DFT results

crystal & system & method & remark & bulk modulus K (VRH) [GPa] & shear modulus (Voigt–Reuss–Hill average) [GPa] \\
\hline
Al-doped m-HfO$_2$ (P21/c, 6.25% cation substitution, 1.56% of O sites vacant for charge compensation, dopants filling successive cation planes normal to the polar-phase c axis) & stress-free, Hf30Al2O63 cell & r2SCAN+rVV10 & not checked against measurements & 177 & 90 \\
polar orthorhombic (Pca21) Hf0.5Zr0.5O2 with Lu on 18.8% of the cation sites and compensating vacancies on 4.69% of the O sites & stress-free, one quasi-random Hf13Zr13Lu6O61 cell & DFT (PBEsol) & not checked against measurements; the polar phase is strongly distorted & 205 & 85 \\
monoclinic P21/c HfO$_2$ doped with 37.5% Ti on the cation sites & stress-free, one quasi-random Hf20Ti12O64 cell & r2SCAN+rVV10 & not checked against measurements & 179 & 92 \\
polar orthorhombic (Pca21) HfO$_2$ with La on 12.5% of the cation sites and Nb on 12.5% of the cation sites & stress-free, one quasi-random Hf24La4Nb4O64 cell & DFT-LDA & not checked against measurements & 196 & 96 \\
polar orthorhombic (Pca21) ZrO2 with La on 6.25% of the cation sites and Nb on 6.25% of the cation sites & stress-free, one quasi-random Zr28La2Nb2O64 cell & r2SCAN meta-GGA & not checked against measurements & 186 & 96 \\
monoclinic P21/c phase of Hf$_{0.5}$Zr$_{0.5}$O$_2$ with 6.25 cat.% La, a compensating O-vacancy site fraction of 1.56% and an uncompensated one of 3.12% & stress-free, one quasi-random Hf15Zr15La2O61 cell & r2SCAN+rVV10 & not checked against measurements & 156 & 89 \\
Pca2₁ ZrO$_2$ with 6.25% Si on the cation sites & stress-free, one quasi-random Zr30Si2O64 cell & DFT-LDA & not checked against measurements; uncertain, as one strain is very soft & 203 & 82 \\
polar orthorhombic HfO$_2$ (space group Pca2_1) with 6.25% of the cations replaced by Al and 3.12% of the anions replaced by F & stress-free, one quasi-random Hf30Al2O62F2 cell & DFT (PBEsol) & not checked against measurements & 201 & 93 \\